DFT results

| formula | space group | case | functional | remark | result |
|---|---|---|---|---|---|
| (110) Cu5Au4Pt surface | P4/mmm, no. 123 | film thickness 7.9 Å | LDA | doubtful | DOS within ~0.2 eV of EF 0.365 states/eV per atom |
| (100) CrNb4N5 surface | I4/m, no. 87 | film thickness 3.4 Å | r²SCAN | - | DOS within ~0.2 eV of EF 0.409 states/eV per atom; spin polarization near EF -27.84 % |
| (110) ZnAgTe2 surface | I-42d, no. 122 | film thickness 6.6 Å | r²SCAN | - | DOS within ~0.2 eV of EF 1.048 states/eV per atom |
| (001) PtV2 surface | I4/mmm, no. 139 | film thickness 11.8 Å | PBEsol | - | DOS within ~0.2 eV of EF 1.434 states/eV per atom |
| (11-20) In6Pd2Rh surface | P-3m1, no. 164 | film thickness 8.9 Å | PBEsol | doubtful | DOS within ~0.2 eV of EF 0.491 states/eV per atom |
| (10-10) Ru4Zr3Sc surface | R-3m, no. 166 | film thickness 5.3 Å | PBEsol | - | DOS within ~0.2 eV of EF 0.850 states/eV per atom |
| Sn2Pd6Si | P-62m, no. 189 | - | vdW-DF-cx | - | DOS within ~0.2 eV of EF 0.240 states/eV per atom |
| (11-20) FeNi3 surface | R-3m, no. 166 | film thickness 7.4 Å | HSE06 | doubtful: the run may have ended in a false, metastable or unconverged electronic or spin state | DOS within ~0.2 eV of EF 0.248 states/eV per atom; spin polarization near EF -14.98 %; maximum site-projected spin moment 3.309 Bohr magnetons |